With GGA-PBEsol, we obtain for Ga<sub>5</sub>Sb<sub>4</sub>As (R3m) (remark: doubtful) a density of states within about 0.2 eV of the Fermi level of 0.028 states/eV per atom. Calculations on GaB3N2As2 (Pmm2) (at 6 GPa) with rVV10 yield a longest distance from As to its first shell of neighbours of 2.149 Å and a change in volume of -11.44 %. With GGA-PBE, we obtain for RhPt<sub>2</sub>Pd<sub>2</sub>Au<sub>3</sub> (P2/m) ((001) plane strained biaxially by -3%) (remark: doubtful) a density of states within about 0.2 eV of the Fermi level of 1.228 states/eV per atom and a largest spin moment on one atom of 0.000 μB. With GGA-PBEsol, we obtain for Rb<sub>2</sub>CuBiCl<sub>6</sub> (P-3m1) an electron effective mass of 0.62 m_e.